Computed values

MgZn7Se8 (F-43m), Cu on Zn's site, an ordered alloy, on the 4b site with 4 Se neighbours at a mean 2.47 Å
functional: DD-RSH-CAM
minimum Cu–Se interatomic distance in charge state 0: 2.43 Å
displacement of Cu from the lattice site in charge state 0: 0.01 Å
minimum Cu–Se interatomic distance in charge state -1: 2.45 Å
displacement of Cu from the lattice site in charge state -1: 0.01 Å